Computed values

[PBEsol ΔSCF on r2SCAN geometries] InGaZnO4 in P2/m, #10, W dopant on a Ga site, Ga and Zn ordered in rows, charge +3, atom: Zn with 4 O at 1.91 to 2.10 Å, 3.4 Å from the defect (remark: such values missed their lab check, which had only other elements): core-level Zn 2p binding-energy shift (relative to the perfect crystal) = 1.22 eV